First-principles data

Q: What does TASK give for an As dangling bond (backed by one As, one Ga and one In) with added Cl near the interface of Al2O3 on As-terminated In0.5Ga0.5As(001) (0.9 Å into the In<sub>0.5</sub>Ga<sub>0.5</sub>As from its upper (001) interface with Al<sub>2</sub>O<sub>3</sub>, arsenic-terminated (interface 1)) (remark: one site in one model; a lower structure may be missing; the passivant doesn't stay bonded at the defect; the defect moves or rebonds away from this site; the same calculation in HSE06 missed its lab check)?
A: The Fermi level position above the In<sub>0.5</sub>Ga<sub>0.5</sub>As VBM where the stable charge state changes between -1 and -2 is 0.33 eV.